Computed values

- beta-silicon nitride [P6_3/m, hexagonal], interstitial platinum: r2SCAN with HSE06 band edges (remark: a lower state may be missing; a further charge may be stable) most positive stable charge state 2 e, lower limit of the stable charge states -2 e
- tetragonal barium titanate, substitutional hafnium on the barium site: DD-RSH-CAM (remark: the perfect host is probably unstable at 0 K; a further charge may be stable) most positive stable charge state 2 e, lower limit of the stable charge states 0.00 e
- diamond cubic silicon [Fd-3m, cubic], iodine on a lattice site: r2SCAN with HSE06 band edges most positive stable charge state 2 e, lower limit of the stable charge states 0.00 e
- zincblende GeSi, interstitial potassium: DD-RSH-CAM (remark: a lower state may be missing; this method missed its lab check) most positive stable charge state 1 e, lower limit of the stable charge states 0.00 e
- AlAs4In3 [P-43m, cubic], substitutional germanium on the arsenic site, alloy with an ordered atomic arrangement: DD-RSH-CAM (remark: this method missed its lab check) most positive stable charge state 0.00 e, lower limit of the stable charge states -1 e
- HZO (HfZrO4) [P-1, triclinic], substitutional lanthanum on the hafnium site, alloy with an ordered atomic arrangement: DD-RSH-CAM (remark: a further charge may be stable; this method missed its lab check) most positive stable charge state 1 e, lower limit of the stable charge states -1 e
- zincblende gallium antimonide, interstitial fluorine: DD-RSH-CAM (remark: a lower state may be missing; this method missed its lab check) most positive stable charge state 1 e, lower limit of the stable charge states -1 e
- Cr on W's site beside a vacancy of Se in free-standing monolayer 2H-WSe2: dielectric-dependent range-separated hybrid r2SCAN maximum stable charge state 1 e, lower limit of the stable charge-state range -1 e
- α-germanium selenide, substitutional yttrium on the germanium site: HSE06 (remark: a further charge may be stable; this method missed its lab check) most positive stable charge state 1 e, lower limit of the stable charge states 0.00 e
- cubic scandium oxide [Ia-3, cubic], substitutional arsenic on the oxygen site: HSE06 (remark: a further charge may be stable; not checked against measurements) most positive stable charge state 5 e, lower limit of the stable charge states -1 e
- Al3N4Y [Cm, monoclinic], substitutional magnesium on the yttrium site, alloy with an ordered atomic arrangement: HSE06 (remark: not checked against measurements) most positive stable charge state 1 e, lower limit of the stable charge states -1 e
- zincblende zinc selenide [F-43m, cubic], substitutional germanium on the selenium site: HSE06 most positive stable charge state 2 e, lower limit of the stable charge states -2 e
- zincblende aluminum arsenide [F-43m, cubic], substitutional lead on the aluminum site: DD-RSH-CAM (remark: a lower state may be missing; a further charge may be stable; this method missed its lab check) most positive stable charge state 1 e, lower limit of the stable charge states -1 e
- h-boron nitride, substitutional titanium on the boron site: r2SCAN+rVV10 with HSE06 band edges (remark: this method missed its lab check) most positive stable charge state 1 e, lower limit of the stable charge states -1 e
- zincblende aluminum antimonide, substitutional ruthenium on the aluminum site: r2SCAN+rVV10 with HSE06 band edges most positive stable charge state 1 e, lower limit of the stable charge states -2 e
- tetragonal hafnium oxide, interstitial nickel: r2SCAN with HSE06 band edges (remark: a further charge may be stable; a lower state may be missing) most positive stable charge state 4 e, lower limit of the stable charge states -2 e
- 4H-silicon carbide [P6_3mc, hexagonal], substitutional gold on the silicon site, at the 2b Wyckoff position with 4 C nearest neighbours, average distance 1.89 Å: HSE06 (remark: a charge may not be stable) most positive stable charge state 2 e
- rutile titanium dioxide, substitutional niobium on the titanium site: r2SCAN with HSE06 band edges (remark: a further charge may be stable; this method missed its lab check) most positive stable charge state 1 e, lower limit of the stable charge states 0.00 e
- zincblende cadmium sulfide, substitutional hafnium on the cadmium site: r2SCAN with HSE06 band edges (remark: a further charge may be stable) most positive stable charge state 2 e, lower limit of the stable charge states 0.00 e
- Al7N8Sc [Cm, monoclinic], substitutional beryllium on the scandium site, alloy with an ordered atomic arrangement: HSE06 (remark: a further charge may be stable; not checked against measurements) most positive stable charge state 0.00 e, lower limit of the stable charge states -1 e
- cassiterite (tin dioxide), substitutional yttrium on the tin site: HSE06 (remark: a lower state may be missing; a charge may not be stable; the carriers may be the host's own; a further charge may be stable; not checked against measurements) most positive stable charge state 1 e
- c-indium oxide, substitutional bromine on the oxygen site: DD-RSH-CAM (remark: a further charge may be stable; this method missed its lab check) most positive stable charge state 1 e, lower limit of the stable charge states 0.00 e
- monoclinic gallium oxide, interstitial palladium: DD-RSH-CAM (remark: a further charge may be stable; a lower state may be missing; this method missed its lab check) most positive stable charge state 4 e, lower limit of the stable charge states 0.00 e
- monoclinic zirconia, interstitial iron: DD-RSH-CAM (remark: a lower state may be missing; a further charge may be stable; this method missed its lab check) most positive stable charge state 4 e, lower limit of the stable charge states -2 e